- BH2OH adsorbed on Mo(111): detailed balance with unit sticking on r2SCAN+rVV10//rev-vdW-DF2 (remark: the same calculation in rev-vdW-DF2 missed its lab check on binding energies) log10 of the desorption rate constant in s⁻¹ (200 °C) -6.1, log10 of the desorption rate constant in s⁻¹ (300 °C) -2.0, log10 of the desorption rate constant in s⁻¹ (400 °C) 0.8